Simulation summary

formula  space group  case  functional  remark  γ_surf [J/m²]
hexagonal lanthanum disilicide  P6/mmm, #191  (11-20) surface  r²SCAN  -  0.72
tetragonal tin antimonide Sn2Sb  I41/amd, #141  (100) surface  r²SCAN+rVV10  -  0.54
Mg4Se3S  P63/mmc  (0001) surface  r²SCAN+rVV10  -  0.33
trigonal indium telluride In2Te  P-3m1, #164  (01-12) surface  r²SCAN+rVV10  -  0.44
cubic palladium hafnium oxide Pd6HfO8  Fm-3m, #225  (311) surface  r²SCAN  may be polar  1.50
trigonal HMo4N2  P-3m1, #164  (01-12) surface  r²SCAN  -  2.82
trigonal Po2Te3  P3121, #152  (10-10) surface  GGA-PBEsol  -  0.21
orthorhombic disilicon dinitride oxide  Pbcn, #60  (100) surface  r²SCAN  -  2.71
orthorhombic hafnium tin telluride HfSnTe3  Fddd, #70  (110) surface  r²SCAN  -  0.19
monoclinic intermetallic Rb2GaAlSn4  P21, #4  (10-2) surface  r²SCAN  -  0.51
monoclinic Al4Fe2Ga2Ru9Ta  C2/m, #12  (010) surface  r²SCAN  -  2.44
Zn2Ge2AsP3  C2  (210) surface  r²SCAN  -  0.88